{"compound": "S diffusion via the O–Si⁴⁺–S_O path in a-SiO2 (model A, around site 79, ∠Si–O–Si = 137° and 138°)", "method": "HSE06 (CP2K, on relaxed structures, cutoff ry: 1400, force limit: 0.02)", "ΔEf referenced to the same atom in the Si crystal [eV]": 0.69}
{"compound": "As hop across Si-O-Si unit no. 1 (114°), along Si(IV)-O-Si(IV), in SiO2 glass (model B)", "method": "HSE06", "ΔEf referenced to the same atom in the Si crystal [eV]": 2.32}
{"compound": "Si diffusion step along Si⁰–Si²⁺–O in SiO2/Si(110) interface model D (entry 25, d(Si–Si) = 2.35 Å, ∠Si–O–Si = 134°) at strain ε = -0.1%", "method": "HSE06 (VASP, on a learned potential's structure, mesh: 2)", "ΔEf referenced to the same atom in the Si crystal [eV]": 2.70}
{"compound": "Ge migration path Si(0)-Si(+2)-O at the SiO2-on-Si(001) interface (model A, entry 7, Si-Si spacing 2.40 Å, Si-O-Si angle 136 deg)", "method": "HSE06", "ΔEf referenced to the same atom in the Si crystal [eV]": 3.15}
{"compound": "B migration along the Si⁰-Si³⁺-O path at a rough Si(001)/SiO2 interface (entry 19, Si-Si bond length 2.35 Å, Si-O-Si angle 140°)", "method": "HSE06", "ΔEf referenced to the same atom in the Si crystal [eV]": 1.88, "energy difference for the hop (final minus initial) [eV]": 1.17, "migration barrier height ΔEm [eV]": 2.26}